crystal & space group & functional & optical dielectric constant (real part, 633 nm) & imaginary part of the dielectric constant at a wavelength of 633 nm \\
\hline
YNi2Ga2 & I4/mmm & DFT-r2SCAN & -10 & 14 \\
Y4As2PS & P2/m & DFT-r2SCAN & 7.8 & 5.0 \\
BaBiP & Cmcm & r2SCAN+rVV10 & -4.3 & 2.5 \\
Pt$_2$TiGa & Pmmn & DFT-r2SCAN & 3.7 & 23 \\
Zr$_2$NiAs$_2$ & P6$_3$/mmc & DFT-r2SCAN & 0.50 & 23 \\
SrRu$_2$Al$_{10}$ & Cmcm & DFT-r2SCAN & 14 & 30 \\
Sc$_3$Mg$_2$Pd$_4$ & P$\bar{3}$m1 & DFT-r2SCAN & -4.7 & 9.0 \\
Ca4Pd3Ag2 & C2/m & DFT-r2SCAN & -7.0 & 11 \\
YTiRu$_2$ & P4/mmm & DFT-r2SCAN & 9.1 & 25 \\
MgCu$_8$ & I4/mmm & DFT-r2SCAN & -12 & 4.6 \\
LaPdAu$_2$Zn$_2$ & Cmmm & DFT-r2SCAN & -7.5 & 8.8 \\
HfNbFe2 & P4/mmm & DFT-r2SCAN & 5.4 & 28 \\
V$_3$W$_3$Mo$_2$ & Immm & DFT-r2SCAN & -2.1 & 27 \\
Nb2IrTe6 & C2/m & r2SCAN+rVV10 & 5.8 & 8.0 \\
Ru$_5$Ir$_3$ & Pmm2 & DFT-r2SCAN & 2.2 & 46 \\
Sr2Ru12P7 & P-6 & DFT-r2SCAN & 2.8 & 24 \\
Mg$_2$TiZn$_3$ & P4/mmm & DFT-r2SCAN & -4.6 & 25 \\
VW$_6$Cr & Cmmm & DFT-r2SCAN & 0.71 & 27 \\
Mg$_6$Au$_5$Ge & Cmmm & DFT-r2SCAN & -29 & 13 \\
La$_2$Rh$_3$AgGe$_4$ & P$\bar{4}$m2 & DFT-r2SCAN & -3.6 & 11 \\
Ti$_4$ZnAl$_{11}$ & P4mm & DFT-r2SCAN & 4.7 & 28 \\
LaMg$_2$PtSn & I4mm & DFT-r2SCAN & -8.3 & 17 \\
PdSbSe3 & P21/m & r2SCAN+rVV10 & 3.9 & 23 \\
Hf2Ga3Al & Cmmm & DFT-r2SCAN & 4.3 & 23 \\